1. Al2O3/Si(001) interface, O atom (bonded to 2 Si at 1.72 to 1.73 Å and 1 Al at 1.97 Å; 0.2 Å into the amorphous Al2O3 from the interface) in a stack: HSE06 ΔSCF (remark: atoms' shifts narrowly missed their lab check; one small model of the interface) O 1s XPS peak shift towards higher binding energy from the average position inside the amorphous Al2O3 0.73 eV
2. Al2O3 layer on the (0001) surface of Al0.25Ga0.75N, O atom (bonded to 3 Al at 1.74 to 1.93 Å; 3.1 Å from the defect's centre; 1.2 Å into the amorphous Al2O3 from the interface at the N face (000-1) of Al0.25Ga0.75N) at an O vacancy with added 2 F (charge 0; 1.2 Å into the amorphous Al2O3 from the interface at the N face (000-1) of Al0.25Ga0.75N) in a stack: r2SCAN ΔSCF on HSE06 geometries (remark: atoms' shifts narrowly missed their lab check; one small model of the interface; the glass has partly ordered) O 1s core-level shift with respect to the mean binding energy in the interior of a-Al2O3 without the defect 0.17 eV